Calculations on Hf4Rh4Sb3As [P-43m] with SevenNet-l3i5 (machine-learned potential) yield a longitudinal wave velocity of the polycrystalline aggregate of 4.355 km s⁻¹, a polycrystalline shear wave velocity of 1.999 km s⁻¹ and a Debye temperature ΘD from the average sound velocity of 244.9 K.
With SevenNet-0 (machine-learned potential), we obtain for AgCo₂S₄ [Fd3̄m, No. 227] a longitudinal wave velocity of the polycrystalline aggregate of 5.045 km s⁻¹, a polycrystalline shear wave velocity of 2.149 km s⁻¹ and a Debye temperature ΘD from the average sound velocity of 282.8 K.
Calculations on AlGa₂Sb₂P [Imm2, No. 44] with GGA-PBEsol yield a longitudinal wave velocity of the polycrystalline aggregate of 4.785 km s⁻¹, a polycrystalline shear wave velocity of 2.732 km s⁻¹ and a Debye temperature ΘD from the average sound velocity of 306.7 K.
With GGA-PBEsol, we obtain for Pd₂V₂GeSi [Pmc2₁, No. 26] (on the lattice of Ta2Pd2GeSi) a longitudinal wave velocity of the polycrystalline aggregate of 4.952 km s⁻¹, a polycrystalline shear wave velocity of 2.393 km s⁻¹ and a Debye temperature ΘD from the average sound velocity of 323.8 K.